Simulation summary

Compound & Space group & Case & Theory & Remark & Result \\
\hline
rutile titanium dioxide & P4$_2$/mnm, no. 136 & Ga dopant on a Ti site, charge 0, spin 1/2, about C1 symmetry, nucleus: Ti with 6 O at 1.81 to 2.14 Å, 2.14 Å from the atom with the most spin & r²SCAN on HSE06 geometries & in a test radical the isotropic part was over 25% off the all-electron value & isotropic HFCC of titanium-47 3.78 MHz; ⁴⁷Ti anisotropic hyperfine coupling b (A∥ = a + 2b) -0.21 MHz \\
monoclinic HfO2 & P21/c & interstitial Ti, charge +3, spin 1/2, about C1 symmetry, nucleus: Ti with 6 O at 1.89 to 2.67 Å and 2 Hf at 2.57 to 2.69 Å, part of the defect and with the most spin & r²SCAN on HSE06 geometries & transition-metal guests' couplings missed their lab check; much of the isotropic part may be the PAW potential's error; the orbital term is left out, and may be large; in a test radical the isotropic part was over 25% off the all-electron value & isotropic HFCC of titanium-47 -2.36 MHz \\
wurtzite GaN & P63mc & Ti on Ga's site, charge 0, spin 1/2, about Cs symmetry, nucleus: Ti with 4 N at 1.99 to 2.04 Å, part of the defect and with the most spin & PBEsol on HSE06 geometries & transition-metal guests' couplings missed their lab check; much of the isotropic part may be the PAW potential's error; the orbital term is left out, and may be large & isotropic HFCC of titanium-47 19.4 MHz \\
monoclinic zirconia & P2$_1$/c, no. 14 & Ti dopant on a Zr site, charge +1, spin 1/2, about C1 symmetry, nucleus: Ti with 7 O at 1.86 to 2.29 Å, part of the defect, 2.07 Å from the atom with the most spin & DFT-HSE06 & transition-metal guests' couplings missed their lab check; a lower, rearranged state exists; much of the isotropic part may be the PAW potential's error; the orbital term is left out, and may be large & isotropic HFCC of titanium-47 3.26 MHz \\
tetragonal strontium titanate & I4/mcm, no. 140 & Mg dopant on a Ti site, charge -1, spin 1/2, about C1 symmetry, nucleus: Ti with 6 O at 1.87 to 2.08 Å, 1.95 Å from the atom with the most spin & r²SCAN on HSE06 geometries & this charge is never the stable one; some of the distortion may be the host's own; in a test radical the isotropic part was over 25% off the all-electron value & isotropic HFCC of titanium-47 5.85 MHz; ⁴⁷Ti anisotropic hyperfine coupling b (A∥ = a + 2b) -0.19 MHz \\